Calculated properties

orthorhombic CsHLiN3O (space group Pnma, No. 62) | a learned potential, harmonic, on a structure that the potential relaxed and DFT didn't | lowest zone-center optical phonon frequency (MLIP, imaginary shown as negative) -25 cm^-1 | highest Γ-point phonon frequency without LO-TO splitting (machine-learning potential) 3840 cm^-1 | lowest phonon frequency at cell-doubling wavevectors from a machine-learning potential (negative if imaginary) -22 cm^-1 | wavenumber of the largest imaginary mode from a machine-learned force field (written as negative, 0 if absent) -25 cm^-1 | MLIP maximum phonon frequency 3840 cm^-1
monoclinic LiP2SbSe6 (space group P21, No. 4) | G0W0 with spin-orbit coupling | calculated bandgap 2.38 eV
monoclinic B2C4La (space group Cc, No. 9) | PBEsol, quasi-harmonic to first order | orientationally averaged linear TEC α at room temperature (GGA-PBEsol) 3.1 ppm/°C | linear thermal expansivity α averaged from 300 K to 1000 K using the PBEsol functional 4.4 ppm/°C | GGA-PBEsol mean Grüneisen coefficient at room temperature 0.72 | PBEsol temperature derivative of pressure at constant volume at room temperature 1.22 MPa/K
orthorhombic Ca2LiN2Ni (space group Pmmm, No. 47) | r²SCAN+rVV10 | volume 15.0 Å^3/atom
NO2Cl (space group P21) | HSE06 | calculated bandgap 4.70 eV
tetragonal Ge4PtS4 (space group I-4, No. 82) | r2SCAN | mass density 4.76 g/cm^3 | formation energy with respect to competing phases 224 meV atom⁻¹ | cohesive energy of the solid 3.87 eV atom⁻¹
monoclinic ordered Hf0.5Zr0.5O2 (space group P21/c, No. 14) | G0W0@r²SCAN | smallest direct quasiparticle gap from G0W0 on top of r2SCAN 6.13 eV | offset of the smallest direct gap above the band gap in G0W0 starting from r2SCAN 0.15 eV
rhombohedral CuO3Tm (space group R3c, No. 161) | derived from VASP (r²SCAN) and from harmonic phonons (PBEsol) | ρc_v (PBEsol, harmonic, 298 K) 3.13 MJ/(m³·K)
3R β-CCuNS (space group R3m, No. 160) | DD-r²SCANH with spin-orbit coupling | DD-r²SCANH E_g(min. direct) − E_g(fundamental) 0.41 eV
SrPtP (space group P63/mmc) | r²SCAN+rVV10 | lowest of the three principal plasma energies 1.24 eV | planar-surface α_s 45 % | −ε_1/ε_2 at 633 nm 1.11 | reflectance at 633 nm 61 %
monoclinic CsO3P (space group P21/c, No. 14) | HSE06 | calculated smallest direct band-gap energy E_g,dir 6.97 eV | mass density 3.66 g/cm^3
orthorhombic CsNbO6W (space group Ima2, No. 46), nonmagnetic calculation | r2SCAN | mass density 5.94 g/cm^3 | cohesive energy of the solid 6.20 eV atom⁻¹
PtSiS (space group P213) | r2SCAN | mass density 8.65 g/cm^3 | formation energy with respect to competing phases 36 meV atom⁻¹ | cohesive energy of the solid 5.23 eV atom⁻¹
triclinic I2LiO4Sb3 (space group P1, No. 1) | G0W0@r²SCAN (with r²SCAN's spin-orbit coupling added) | calculated E_g^dir (G0W0+SOC) 3.22 eV | calculated difference between the direct and fundamental band gaps (G0W0+SOC) 0.07 eV
WMo2Te6 (space group P-6m2) | HSE06 | calculated smallest direct band-gap energy E_g,dir 1.30 eV
tetragonal GePScZn (space group P4/nmm, No. 129) | PBEsol | magnetic moment 0.00 μ_B/atom